SiTe (space group No. 36), started as P21 by DFT (LDA) -> theoretical smallest direct gap 0.330 eV
Ag<sub>4</sub>Sn (space group No. 12), +2.4% biaxial strain in the (100) plane by DFT (r2SCAN) -> theoretical band gap 0.00 eV
Zr<sub>2</sub>Ti<sub>2</sub>BiSb (space group No. 107) by SevenNet-0 (machine-learned potential) -> volume 21.3 Å³/atom
BaTiO3 (space group Amm2) by GW (G₀W₀@PBE) -> theoretical smallest direct gap 4.320 eV; vs expt.: BaTiO3 (P4mm): smallest direct gap = 3.05 eV (298 K, optical absorption)
Ta5Mn4Ir (space group P4/mmm) by DFT (LDA) -> density of states within about 0.2 eV of the Fermi level 0.699 states/eV per atom
Cd<sub>2</sub>MgSe<sub>3</sub> (space group No. 71) by DFT-PBEsol -> formation energy -0.71 eV/atom
CaAuSb (space group No. 186), +2.4% biaxial strain in the (10-10) plane by DFT-PBEsol (remark: doubtful: the average over energy may be far from the value at the Fermi level itself, and can even change the other way) -> density of states within about 0.2 eV of the Fermi level 0.057 states/eV per atom
MnPb<sub>4</sub> (space group No. 69), -1% biaxial strain in the (001) plane by PBEsol+DMFT (remark: not the ground state) -> largest lasting moment of a d shell in the paramagnet 3.499 μB, largest instantaneous moment of a d shell 3.638 μB
Na<sub>2</sub>Au<sub>2</sub>SeS<sub>5</sub> (space group No. 5) by BLYP -> formation energy -0.45 eV/atom
SbS3 (space group Cmcm) by rVV10 -> density of states within about 0.2 eV of the Fermi level 0.570 states/eV per atom
Bi<sub>2</sub>InSe<sub>4</sub>Cl (space group No. 12) by DFT (r2SCAN) (remark: doubtful: it relaxed to a cell whose proportions differ from the given one's by over 8%) -> lowest optical phonon at the zone centre (negative if imaginary) 31.98 cm⁻¹
MgScIr<sub>4</sub> (space group No. 216) by HSE12s+SOC -> theoretical band gap 0.00 eV
VSnPtSe<sub>6</sub> (space group No. 8), no spin by r²SCAN+D3(BJ) -> density of states within about 0.4 eV of the Fermi level 0.510 states/eV per atom
AlPO<sub>4</sub> (space group No. 4) by HSE06@PBE -> theoretical smallest direct gap 7.472 eV
NaSrSbCl<sub>6</sub> (space group No. 149), on the lattice of NaCaSbCl6 by DD-RSH-CAM -> theoretical band gap 5.31 eV
Sc3VRu4 (space group R-3m), -1.5% biaxial strain in the (0001) plane by OFR2 -> density of states within about 0.2 eV of the Fermi level 0.572 states/eV per atom
ordered BaMg<sub>0.75</sub>Zn<sub>0.25</sub> (space group No. 123) by hybrid DFT (HSE06) -> bulk modulus 17 GPa
BaCaCu8Sb4 (space group C2/m) by DFT (r2SCAN) -> formation energy -0.25 eV/atom
Mg<sub>2</sub>Zn<sub>3</sub>S<sub>3</sub>Te<sub>2</sub> (space group No. 160) by r²SCAN+rVV10 -> volume 24.1 Å³/atom
Cs<sub>4</sub>Ca<sub>4</sub>AsPSb<sub>2</sub> (space group No. 39) by DFT (r2SCAN) -> density 3.592 g/cm³, mean distance to the nearest neighbour 3.278 Å, lattice constant a 10.61 Å, lattice constant b 10.61 Å, lattice constant c 17.11 Å
Y<sub>2</sub>Pt<sub>3</sub>PdAl<sub>2</sub> (space group No. 156), -1.5% uniaxial strain along [0001] by hybrid DFT (HSE06) -> theoretical band gap 0.00 eV
WTi<sub>2</sub>Ge<sub>2</sub>Si<sub>4</sub> (space group No. 12) by DFT (r2SCAN) -> density 6.842 g/cm³, mean distance to the nearest neighbour 2.633 Å, lattice constant a 12.76 Å, lattice constant b 3.240 Å, lattice constant c 8.136 Å, β of the conventional cell 129.2 °
MgZrFeGe<sub>2</sub> (space group No. 12) by r²SCAN+rVV10 -> density of states within about 0.2 eV of the Fermi level 0.612 states/eV per atom
Co<sub>3</sub>Ni<sub>5</sub> (space group No. 123) by DFT (LDA) -> theoretical band gap 0.00 eV